compound & symmetry & case & method & remark & result \\
\hline
InAlAs2 & P3m1 & +3.6% uniaxial strain along [0001] & optB88-vdW & doubtful: it includes the strain energy of another functional's geometry & strain energy -0.785 meV/atom \\
Zr2CN & R-3m & (0001) plane strained biaxially by +2% & PET-OMat-S (machine-learned potential) & - & strain energy 14.06 meV/atom; average of the two in-plane principal stresses (tension taken as positive) 8.751 GPa \\
Y3Sc2InN6 & Cm & (010) plane strained biaxially by -0.75% & PET-OMat-S (machine-learned potential) & - & strain energy 1.758 meV/atom; average of the two in-plane principal stresses (tension taken as positive) -2.768 GPa \\
Hf3Sn3N8 & R-3m & (11-20) plane strained biaxially by +1% & DFT-PBE & - & strain energy 3.050 meV/atom; average of the two in-plane principal stresses (tension taken as positive) 3.517 GPa \\
In4As3Sb & Amm2 & -3% biaxial strain in the (001) plane & PET-OMat-S (machine-learned potential) & - & strain energy 11.37 meV/atom; average of the two in-plane principal stresses (tension taken as positive) -1.988 GPa \\
Ge2SSe & - & two-dimensional crystal, uniaxially strained by +4% along a shortest lattice vector, transverse dimensions unchanged & DFT (LDA) & - & strain energy 10.60 meV/atom; uniaxial stress (tension positive) 2.112 N/m \\
cubic sodium tetraselenoantimonate & I-43m & (001) plane strained biaxially by +1.2% & PBE+D3(BJ) & - & strain energy 0.847 meV/atom; average of the two in-plane principal stresses (tension taken as positive) 0.489 GPa \\
Ta2O5 (tantalum(V) oxide) & Cm & sheared by +3% between the [100] and [010] axes & MACE-MPA-0 (machine-learned potential) & - & strain energy 0.886 meV/atom; shear stress component 0.872 GPa \\
In5PAs4 & Cm & (001) plane strained biaxially by -3% & PET-OMat-S (machine-learned potential) & - & strain energy 14.58 meV/atom; average of the two in-plane principal stresses (tension taken as positive) -2.727 GPa \\
CuInI4 & P-3m1 & (0001) biaxial strain, ε_∥ = +2.4%, ε_⊥ = 0 & PBE+D3(BJ) & - & strain energy 6.861 meV/atom; average of the two in-plane principal stresses (tension taken as positive) 1.359 GPa \\
MgPbBi2 & P4/mmm & +2.4% biaxial strain in the (001) plane, other dimensions held & DFT-PBEsol & doubtful & strain energy 9.271 meV/atom \\
Ge4S3Se5 & C2 & +2% biaxial strain in the (001) plane & DFT (LDA) & - & strain energy 3.611 meV/atom; average of the two in-plane principal stresses (tension taken as positive) 1.177 GPa \\
Cs6ZnSnS6 & Cm & +1.2% biaxial strain in the (100) plane & DFT-PBEsol & - & strain energy 0.724 meV/atom; average of the two in-plane principal stresses (tension taken as positive) 0.302 GPa \\
LaSiGeTaO8 & I-4m2 & +1.5% biaxial strain in the (100) plane, other dimensions held & PET-OMAD-S (machine-learned potential) & - & strain energy 7.687 meV/atom; average of the two in-plane principal stresses (tension taken as positive) 6.323 GPa \\
MgZnO2 & P3m1 & sheared by +4.5% between the [1-100] and [11-20] axes & DFT-PBE & - & strain energy 3.441 meV/atom; shear stress component 2.002 GPa \\
TaN (tantalum(III) nitride) & P-62m & (0001) biaxial strain, ε_∥ = +3%, ε_⊥ = 0 & PET-OMat-S (machine-learned potential) & - & strain energy 44.97 meV/atom; average of the two in-plane principal stresses (tension taken as positive) 19.75 GPa \\